compound  symmetry  functional  result  measured
UOTe  P4/nmm  HSE06 hybrid DFT  density 10.54 g/cm³  density 10.55 g/cm³ (tetragonal)
PtScB4  Cmmm  r2SCAN meta-GGA  density 7.96 g/cm³; energy above competing phases 99 meV/atom; cohesive energy 6.22 eV/atom; states at Fermi level 0.43 per eV per atom  -